{"formula": "AuAsTe₄", "sg": "#12", "xc": "optB88-vdW", "DOS near E_F (about ±0.2 eV) [states/eV per atom]": 0.521}
{"formula": "PbHgS2", "sg": "Pmc21", "xc": "MVS", "remark": "doubtful", "harmonic mean of the directional hole effective masses [mₑ]": 0.914}
{"formula": "Cu3UO4", "sg": "I4/mmm", "xc": "MACE-MPA-0 (machine-learned potential)", "remark": "doubtful: it relaxed to a cell whose proportions differ from the given one's by over 8%", "frequency of the lowest Γ-point optical mode (negative values denote imaginary frequencies) [cm-1]": -32.42}
{"formula": "BeCN2", "sg": "I-42d", "xc": "G0W0+BSE", "E_B of the lowest-lying direct exciton [eV]": 1.059, "excitation energy of the lowest-lying bright excitonic state [eV]": 5.885, "n_BSE(589 nm)": 1.920}
{"formula": "sodium telluride", "sg": "#129", "xc": "r²SCAN", "calculated lowest direct band-gap energy E_dir [eV]": 2.335}
{"formula": "TiPdPt", "sg": "#194", "xc": "PBEsol", "formation energy from the elements [eV per atom]": -0.78}
{"formula": "Cd4Cu", "sg": "I4/mmm", "case": "on the lattice of Au4Cu", "xc": "PBEsol", "DOS near E_F (about ±0.2 eV) [states/eV per atom]": 0.292}
{"formula": "Rb₂CuAuC₄", "sg": "#47", "xc": "PET-OMat-S (machine-learned potential)", "Hill-averaged shear modulus G_H [GPa]": 12.90, "isotropic Young's modulus in the Voigt–Reuss–Hill (VRH) scheme [GPa]": 33.81, "highest Γ-point phonon frequency of the simulation cell [cm-1]": 1986, "ΔH_mix relative to RbCuC₂ (P42/mmc) and RbAuC₂ (P42/mmc) [meV/atom]": 0.438, "ν_H": 0.311, "aggregate compressional wave velocity V_P [km/s]": 3.559}